DFT results

formula & system & theory & remark & reaction energy for dissociation at 0 K [eV] \\
\hline
the gas-phase dissociation Ti(C5Me5)(OMe)⁻ → Ti(OMe)⁻ + C5Me5 & - & ωB97M-V//ωB97X-D3(BJ) & not checked against measurements; a ground state's spin is unsure; more diffuse functions might bind the anion more & 3.68 \\
gas-phase dissociation InCl3(NHMe2)⁺ (in loosely held pieces) → InCl2(NHMe2) + Cl⁺ & - & ωB97M-V//ωB97X-D3(BJ) & not checked against measurements & 7.87 \\
the gas-phase dissociation RhCp(NCMe)⁺ → Rh(NCMe) + Cp⁺ & NCMe: acetonitrile & ωB97M-V//ωB97X-D3(BJ) & not checked against measurements & 5.79 \\
the gas-phase dissociation SiH(NHMe)⁻ → SiH⁻ + NHMe & - & ωB97M-V//ωB97X-D3(BJ) & not checked against measurements; more diffuse functions might bind the anion more; the ion is at best metastable & 3.10 \\
gas-phase dissociation TeMe(NHMe)⁻ → TeMe + NHMe⁻ & - & ωB97M-V//ωB97X-D3(BJ) & not checked against measurements; the ion is at best metastable & 1.49 \\
gas-phase dissociation GaMe(OSiH3)⁺ → GaMe + SiH3O⁺ (rearranged) & - & ωB97M-V//ωB97X-D3(BJ) & not checked against measurements & 2.56 \\
the gas-phase dissociation InCl2(OH)⁺ → InCl(OH) + Cl⁺ & - & ωB97M-V//ωB97X-D3(BJ) & not checked against measurements & 6.10 \\
GeClBr⁻ formation by gas-phase elimination of atomic Br from GeClBr$_2$⁻ & - & ωB97M-V//ωB97X-D3(BJ) & not checked against measurements & 3.67 \\
gas-phase dissociation AlCl3(AsH3)⁺ (in loosely held pieces) → AlCl3⁺ + AsH3 & - & ωB97M-V//ωB97X-D3(BJ) & not checked against measurements; DFT may falsely share the charge between the ion's pieces & 2.26 \\
gas-phase dissociation ZnEt⁺ → Zn + C2H5⁺ & - & ωB97M-V//ωB97X-D3(BJ) & not checked against measurements & 1.43 \\
gas-phase dissociation Ir(thd)⁺ → Ir + thd⁺ (rearranged) & thd: 2,2,6,6-tetramethyl-3,5-heptanedionato & ωB97M-V//ωB97X-D3(BJ) & not checked against measurements; includes a large, rough spin-orbit shift & 2.66 \\
BHI⁻ formation by gas-phase elimination of atomic I from BHI$_2$⁻ & - & ωB97M-V//ωB97X-D3(BJ) & not checked against measurements & 3.22 \\